Computed values

hexagonal FeMn3Ta2 (P6_3/mmc) by r²SCAN → electrons per atom (filled shells, Ta 5d) 4.1, band centre from the Fermi level (filled shells, Ta 5d) -2.46 eV, electrons per atom (filled shells, Mn 3d) 5.8, band centre from the Fermi level (filled shells, Mn 3d) -2.37 eV, electrons per atom (filled shells, Fe 3d) 6.8, band centre from the Fermi level (filled shells, Fe 3d) -2.41 eV
Na2CdSiS4 (I-4) by r²SCAN → mean electron effective mass 0.34 electron masses
hexagonal Cu2Rh3Sr (P6/mmm) by r²SCAN → formation energy -0.1 eV per atom
cubic GePd7 (Fm-3m) by r²SCAN → bulk modulus 183 GPa
monoclinic RbS4TiY (P2_1/m) by r2SCAN+rVV10 → hole mass (along b) 0.53 m_e, hole mass (at 4° from a) 4.7 m_e, hole mass (at 4° from the normal to the ab plane) 14 m_e
orthorhombic LaNi4Rh (Cmmm) by r2SCAN + spin-orbit coupling → magnetic anisotropy constant 0.54 MJ/m³, magnetic anisotropy energy 0.060 meV per magnetic atom, magnetic anisotropy field 4.7 T, magnetic hardness parameter 2.84, bound on the energy product 17 kJ/m³, spin magnetisation 0.29 T
Ga2Te2Se (Cc) by r2SCAN+rVV10 → hole mass (at 10° from c) 0.22 m_e, hole mass (at 10° from the normal to the bc plane) 1.2 m_e, hole mass (along b) 3.3 m_e
orthorhombic AsBa2CuP (Cmc2_1) by r2SCAN+rVV10 → field gradient Vzz (Cu) 6.29 ×10²¹ V/m², field gradient's asymmetry (Cu) 0.31, quadrupole coupling size (Cu) 33.5 MHz, highest NQR line (Cu) 17.0 MHz, field gradient Vzz (As) 12.4 ×10²¹ V/m², field gradient's asymmetry (As) 0.62
monoclinic Au3La4Ru (Pm) by r²SCAN → interband ε2 (3 eV) 10, interband ε2 (5 eV) 6.9
monoclinic P6Pd4Sr (C2/c) by r²SCAN → electron mass (at 12° from [101]) 0.13 m_e, electron mass (along b) 0.50 m_e, electron mass (at 23° from a) 0.53 m_e
tetragonal In3La5O (I4/mcm) by r²SCAN → width of hyperbolic range 0.00 eV, mean interband ε2 from 800 to 2500 nm 35
Rb4AcNp3O12 (Im-3m) by r²SCAN → electron density of states mass 7.5 m_e, effective density of conduction states at 300 K 5.1e+20 per cm³, distance to the next conduction band of its spin 0.00 eV, hole density of states mass 14 m_e, effective density of valence states at 300 K 1.3e+21 per cm³, distance to the next valence band of its spin 0.39 eV